Simulation summary

With LDA on r2SCAN geometries, we obtain for the 3SSF (5,3) on (0001) in SiC (No. 186) (polytype 4H (Ramsdell), Zhdanov stacking sequence running towards the Si face) (remark: not checked against measurements) a fault energy of 15.1 mJ/m².
With r2SCAN + T-matrix and Boltzmann transport, we obtain for the Ga vacancy in α-Ga₂O₃ (No. 167) (charge state -3, free-carrier scattering neglected, defect concentration 1 × 10²⁰ cm⁻³, directionally averaged) (remark: this method missed its lab check on dopants that give free carriers; the defect's scattering is probably a little low; the change in the bonds probably reaches beyond the atoms calculated; a lower structure may have been missed; this charge state may not be the stable one) a reduction of the lattice thermal conductivity at 300 K of 20 % and an added thermal resistivity at 300 K of 15 m K/kW.
Calculations on the gas-phase reaction AsMe2(OiPr) → AsMe2 + OiPr with r2SCAN-D4//PBE0-D3(BJ) (remark: not checked against measurements) yield a bond dissociation enthalpy at 298 K of 285.1 kJ/mol.
With non-spin-polarized r2SCAN+rVV10//rev-vdW-DF2 in VASP, we obtain for the conversion of adsorbed CCHCHCHCC and adsorbed oxygen into adsorbed CCCHCHCC and adsorbed OH on Mo(321) (remark: the same calculation in rev-vdW-DF2 missed its lab check; these minima needn't be the lowest) a forward barrier from the local minimum just before the transition state of 1.296 eV and a reverse barrier from the local minimum just after the transition state of 0.370 eV.
With CCSD(T)//ωB97X-D3(BJ), we obtain for gaseous NbOCl (name: chlorooxoniobium) (remark: not checked against measurements) a vertical ionization energy of 7.93 eV, an adiabatic ionization energy of 7.83 eV, a vertical electron affinity of 1.50 eV, an adiabatic electron affinity of 1.71 eV and an anion vertical detachment energy of 1.86 eV.
With DFT-LDA, we obtain for wurtzite AlN with Ca on 8.33% of the cation sites and Si on 8.33% of the cation sites (stress-free, one quasi-random Al40Ca4Si4N48 cell, single domain) (remark: the same calculation in r2SCAN+rVV10 missed its lab check) a piezoelectric constant d33 of 7.3 pm/V, a piezoelectric constant d31 of -3.0 pm/V, a piezoelectric constant d15 of -4.2 pm/V and a piezoelectric constant d33,f of a clamped film (along c) of 5.19 pm/V.
With DFT (PBEsol), we obtain for 6-atom Au cluster on clean Ge(100), p(2×2) asymmetric-dimer reconstruction (lowest-energy geometry found, no chemical reaction with the support) (remark: the same calculation in r2SCAN+rVV10 missed its lab check; rests on an intact structure that is metastable against reacting with the surface) an energy per atom relative to the bulk metal of 0.31 eV, a binding energy per atom against free atoms (positive if bound) of 3.42 eV, an energy to split into adsorbed clusters of 4 and 2 atoms of 1.07 eV and an energy to split into adsorbed clusters of 3 and 3 atoms of 1.12 eV.
With PBEsol on r2SCAN+rVV10 geometries, we obtain for a free-standing (010) film of 4 cation layers cut from antipolar orthorhombic (Pbca) ZrO2 (indexed on a 10.1 × 5.3 × 5.1 Å cell, bare) (remark: not checked against measurements) a surface energy (mean of both faces) of 1.5 J/m², an energy relative to the bulk monoclinic (P21/c) phase of 656.6 meV per cation, an energy of the crystal that it was cut from relative to the bulk monoclinic (P21/c) phase of 41.0 meV per cation and a magnitude of the difference between its faces' vacuum levels of 0.00 eV.
Calculations on W dissolved in Ta (No. 229) with PBEsol on r2SCAN geometries (remark: the same calculation in r2SCAN missed its lab check on differences between solutes) yield an equilibrium activation energy of diffusion by vacancies, from its most stable site of 4.69 eV.
Calculations on the reaction HBr(g) → Br(surface) + 1/2 H2(g) on Br-covered NiAl(110) at a coverage of 13.0 Br atoms/nm², starting from the clean surface (surface unit cell of 0.92 nm²) with RPBE//r2SCAN+rVV10 (remark: r2SCAN+rVV10 missed its lab check; a rebuilt layer, which a real surface needn't reach) yield a mean reaction energy (from zero up to this coverage) of -0.61 eV.
Calculations on an In atom (bonded to 5 O at 2.08 to 2.17 Å) in amorphous InGaZnO4 of low density (5.24 g/cm³) (defect-free, quenched sample 1) with r2SCAN meta-GGA (remark: such values missed their lab check, which had only other elements; a learned potential made the glass) yield a quadrupole coupling C_Q of ¹¹⁵In of -209 MHz and a field-gradient asymmetry η of 0.78.
Calculations on the reaction WCl5 → WCl4* + Cl* at a full inhibitor layer of acetic acid (bound by AcOH → C2H3O2* + ½ H2; 7.4 per nm²), less one molecule per cell, on bare tungsten(110) (1.48 nm² periodic slab, gas held at 10 Pa) with transition-state theory on optB88-vdW//r2SCAN+rVV10 (remark: not checked against measurements; each molecule is taken to wait as the bound ion; the adsorbed precursor is ionized, so this holds only at about one per cell; the inhibitors move aside, over an unknown barrier; with estimated vibrations) yield a log10 of the rate constant of the reaction from the adsorbed state in s⁻¹ (400 °C) of -3.2.
Calculations on the reaction RhO(chd)* → RhO* + chd* on Rh(211) (chd: 1,3-cyclohexadiene) with RPBE//rev-vdW-DF2 (remark: this method puts whole depositions too far uphill) yield a reaction energy (each species adsorbed separately) of -0.69 eV.
Calculations on the gas-phase reaction Sr(C5Me5)2 → Sr(C5Me5) + C5Me5 with r2SCAN-D4//PBE0-D3(BJ) (remark: not checked against measurements) yield a bond dissociation enthalpy at 298 K of 300.3 kJ/mol.
With LAK on r2SCAN geometries, we obtain for tellurium-doped Si₃Ge (P-4m2) containing 2.5×10²⁰ cm⁻³ of substitutional Te_Ge (2.08% of that sublattice) (ordered-alloy model without spin-orbit coupling, periodic arrangement of neutral dopant atoms, undoped bulk r2SCAN cell dimensions) (remark: not checked against measurements; its carriers are neither clearly free nor bound) an energy of the conduction valley at 0.33 of the way from Γ to Z relative to the band edge (undoped host) of 0.156 eV.
Calculations on an Ir atom occupying a Si lattice site (IrSi) in alpha-quartz SiO₂ (most stable configuration of each charge state) with r2SCAN meta-GGA (remark: not checked against measurements) yield a relaxation volume (charge -1, Fermi level at the valence band top) of 12.7 Å³ and a relaxation volume (charge -1, Fermi level at the conduction band bottom) of -2.2 Å³.
Calculations on a Si atom (bonded to 4 O at 1.61 to 1.64 Å; 6.1 Å into the amorphous SiO2 from the interface at the N face (000-1) of GaN) (the higher in binding energy of 2 such) in a stack of GaN/SiO₂ heterostructure formed on the polar surfaces of GaN with PBEsol ΔSCF on HSE06 geometries (remark: atoms' shifts narrowly missed their lab check; one small model of the interface; the frozen core made Si's shifts 12% too large in test molecules) yield a core-level Si 2p binding-energy shift (relative to the mean line inside the amorphous SiO2) of 0.12 eV, an initial-state part of the Si 2p shift (relative to the mean line inside the amorphous SiO2) of 0.11 eV and a final-state (screening) part of the Si 2p shift (relative to the mean line inside the amorphous SiO2) of 0.01 eV.
With B2GP-PLYP-D3(BJ)//ωB97X-D3(BJ), we obtain for gaseous IrS (name: iridium monosulfide) (remark: not checked against measurements) a vertical ionization energy of 8.89 eV, an adiabatic ionization energy of 8.89 eV, a vertical electron affinity of 1.82 eV, an adiabatic electron affinity of 1.83 eV and an anion vertical detachment energy of 1.83 eV.
Calculations on CH3Cl adsorbed on Si-terminated CoSi2(111) with rev-vdW-DF2 (remark: this method missed its lab check) yield an adsorption energy (negative if bound) of -0.29 eV and a formation energy (against CH4(g), HCl(g) and H2(g)) of 0.56 eV.
Calculations on Ge on Al's site at the intrinsic stacking fault on (111) in Al (Fm-3m) (relative to its site in the bulk) with RPBE on rescaled r2SCAN geometries (VASP) (remark: not checked against measurements) yield a site energy (1.2 Å from the fault's middle, in hexagonal stacking) of -0.063 eV and a site energy (3.5 Å from the fault's middle, in cubic stacking) of -0.006 eV.
With HSE06 on r2SCAN geometries, we obtain for an H atom (of a hydroxyl; nearest O at 0.983 and 1.97 Å; its O has Ga at 2.00 Å (which has 5 O), In at 2.22 Å (6 O), In at 2.26 Å (5 O)) at interstitial H (charge -1; as a hydroxyl; nearest metals Ga at 2.3 Å, In at 2.4 Å, Zn at 2.7 Å, In at 2.7 Å and Zn at 2.8 Å) in amorphous InGaZnO_x (In/Ga/Zn molar ratio 2/1/2) (remark: such values missed their lab check, which had only other elements; a learned potential made the glass; it may ionize in a larger cell; metals trap two of the electrons, and in HSE06 such forms are almost never as stable as charge +1) a quadrupole coupling C_Q of ²H of 0.245 MHz and a field-gradient asymmetry η of 0.01.
With r2SCAN+rVV10, we obtain for cation-anion co-doped m-ZrO₂ (P21/c), Ga on 3.12% of cation sites, F on 1.56% of anion sites (zero stress, one Zr₃₁GaO₆₃F special quasirandom structure (SQS)) a mean static permittivity (at fixed strain) of 19.4, a lowest principal static permittivity (at fixed strain) of 16.0, a middle principal static permittivity (at fixed strain) of 20.6 and a highest principal static permittivity (at fixed strain) of 21.8.
With ωB97M-V//r2SCAN+rVV10, we obtain for the reaction Ga* + 3 F* + SiCl4(g) → Ga vacancy + GaF2Cl(g) + SiFCl3(g) at a top Ga atom (originally bonded to 6 F) on hexacoordinate site on the (01-12) face of GaF₃ (surface unit cell of 2.01 nm²) (remark: r2SCAN+rVV10 missed its lab check on which materials etch) an overall reaction energy per atom removed of 3.44 eV.
Calculations on the m-HfO₂(-111)-supported Zn_2 cluster (bare support) (adsorbed without reacting with the surface) with DFT (PBEsol) (remark: the same calculation in r2SCAN+rVV10 missed its lab check) yield an energy of the heaped or upright form less the flat-lying form of 0.23 eV.
Calculations on InAs (space group F-43m) doped with P to 1.1×10²¹ cm⁻³ (6.25% substitution of As) (non-SOC calculation, ordered array of charge-neutral dopants, undoped r2SCAN+rVV10 cell parameters) with r2SCAN meta-GGA (remark: not checked against measurements) yield a band velocity relative to the undoped band's (corrected for the array's band folding, conduction band, at the level that one electron per dopant would reach) of 1, a spectral weight kept by the unfolded band (conduction band, at the level that one electron per dopant would reach) of 100 %, a share of the band on P (conduction band, at the level that one electron per dopant would reach) of 3.2 % and a share of the band on the replaced atom before doping (conduction band, at the level that one electron per dopant would reach) of 2.8 %.
Calculations on In₂PdCa (No. 63) (structure optimized with r2SCAN, axes chosen so that b > c > a) with HSE06 + Boltzmann transport with a constant mean free path (remark: not checked against measurements) yield a transverse orbital magnetoresistance Δρ/ρ (averaged over three axes, with field times mean free path at 100 T nm) of 2.7 %, a transverse orbital magnetoresistance Δρ/ρ (averaged over three axes, with field times mean free path at 1000 T nm) of 56 %, a longitudinal orbital magnetoresistance Δρ/ρ (averaged over three axes, with field times mean free path at 100 T nm) of 1.0 % and a longitudinal orbital magnetoresistance Δρ/ρ (averaged over three axes, with field times mean free path at 1000 T nm) of 21 %.
With HSE06-D3(BJ)//r2SCAN+rVV10, we obtain for the reaction OH* + BuCCH → C6H9* + H2O (BuCCH = 1-hexyne) on amorphous Al₂O₃ surface with an OH density of 7.2 nm⁻² (1.11 nm² surface unit cell) (remark: r2SCAN+rVV10 missed its lab check on barriers; includes a surface proton's move; one patch of a glass that a learned potential made; the slab has a lower form) an activation barrier (from the adsorbed state) of 1.26 eV.
Calculations on CsCl-structure RuAl(100) (Al-terminated) with one C_ads per cell (surface area per cell: 142 Å²) with r2SCAN meta-GGA yield a mean Al-C bond length between added atoms and the substrate of 2.05 Å and a mean Ru-C bond length between added atoms and the substrate of 2.40 Å.
With harmonic transition-state theory on RPBE//rev-vdW-DF2, we obtain for the CH₃C(C)NC* fragmentation step giving CH₃CC* + CN* on a CoAl(110) slab with an Al/Co mixed termination (remark: the program warned about an electronic state) a log10 of the forward rate constant in s⁻¹ (200 °C) of 3.1, a log10 of the forward rate constant in s⁻¹ (300 °C) of 4.8 and a log10 of the forward rate constant in s⁻¹ (400 °C) of 6.0.
With PBE0-D3(BJ)//ωB97X-D3(BJ), we obtain for the gas-phase dissociative electron attachment e⁻ + BCl(NEtMe) → BCl⁻ + NEtMe (remark: not checked against measurements) a thermochemical threshold energy at 0 K of 3.74 eV.
Calculations on the aqueous conversion of [MoO2(C4H5O6)(OH)(H2O)] (distorted octahedral, singlet, ligand bound by 1 alcohol OH and 1 carboxyl O, protonated at alcohol O, carboxyl O and coordinated alcohol O) to [MoO2(C4H5O6)(OH)] (octahedral, singlet, ligand bound by 1 alcohol O and 2 carboxyl O, protonated at alcohol O and carboxyl O ×2) (balanced by liquid water; ligand, in any protonation state: L-tartrate) with LC-ωPBE-D3(BJ)/SMD//B3LYP-D4 with no outer waters (remark: not checked against measurements) yield a standard Gibbs energy change at 25 °C of 12.9 kJ/mol.
With r2SCAN meta-GGA, we obtain for a Zn atom (bonded to 4 O; 3.52 Å from the defect) at an O vacancy holding one H (charge -1; as H on metal; the missing O was bonded to 3 In; nearest metals In at 2.1 Å, In at 2.1 Å, In at 2.3 Å, In at 3.5 Å and Zn at 3.5 Å) in amorphous In-Zn oxide (In:Zn = 1:5) (remark: not checked against measurements; a learned potential made the glass; it may ionize in a larger cell; metals trap two of the electrons, and in HSE06 such forms are almost never as stable as charge +1; without the cell's charged background, about 0.2 eV higher per unit of positive charge; with the core hole its sign may differ) an initial-state Zn 1s binding-energy shift (relative to its element's mean in the defect-free film) of 0.62 eV and an initial-state Zn 1s binding-energy shift (relative to the same atom without the defect) of 0.06 eV.